{"compound": "Ge6InSe8", "space_group": "R-3", "method": "r²SCAN+rVV10", "interband ε2 (0.5 eV)": 8.9, "interband ε2 (0.75 eV)": 1.4, "interband ε2 (1 eV)": 2.6, "interband ε2 (1.25 eV)": 3.0, "interband ε2 (1.5 eV)": 2.7, "interband ε2 (2 eV)": 8.4}
{"compound": "Te6TiZr2", "space_group": "C2/m", "method": "r²SCAN+rVV10", "interband ε2 (3 eV)": 7.9, "interband ε2 (5 eV)": 7.8}
{"compound": "CoFe3Zr2", "space_group": "R-3m", "method": "r2SCAN", "interband ε2 (3 eV)": 20, "interband ε2 (5 eV)": 9.5}
{"compound": "MgNZr3", "space_group": "Pmmm", "method": "r2SCAN", "interband ε2 (0.5 eV)": 32, "interband ε2 (0.75 eV)": 31, "interband ε2 (1 eV)": 26, "interband ε2 (1.25 eV)": 29, "interband ε2 (1.5 eV)": 29, "interband ε2 (2 eV)": 22}